[DFT (r2SCAN)] Y₄BSeS₂ [Cmmm, no. 65]: average bond length from S to its 6 closest atoms = 2.794 Å
[DFT (r2SCAN)] Sc₆Se₂TeS₃ [C2, no. 5]: average bond length from S to its 6 closest atoms = 2.625 Å, average bond length from Te to its 6 closest atoms = 2.910 Å
[DFT (PBEsol)] Pb₈Cd₂TeS₃Se₆ [Pm, no. 6]: average bond length from S to its 6 closest atoms = 2.919 Å, average bond length from Te to its 6 closest atoms = 3.131 Å
[hybrid DFT (HSE06)] Pb₂MgGeSe₂S₂ [C2, no. 5]: average bond length from S to its 6 closest atoms = 2.874 Å, average bond length from Se to its 6 closest atoms = 2.926 Å
[DFT (PBEsol)] Na₂LaYS₄ [P2/m, no. 10]: average bond length from S to its 6 closest atoms = 2.864 Å
[DFT (PBEsol)] Ca₂Zn₂S₃O [Pmm2, no. 25]: average bond length from S to its 6 closest atoms = 2.659 Å
[DFT (r2SCAN)] Pb₈Sn₂SeS₅Te₄ [Amm2, no. 38]: average bond length from S to its 6 closest atoms = 3.073 Å
[DFT (r2SCAN)] ordered ZrSe₀.₇₅S₀.₂₅ [C2, no. 5]: average bond length from S to its 6 closest atoms = 2.698 Å, average bond length from Se to its 6 closest atoms = 2.729 Å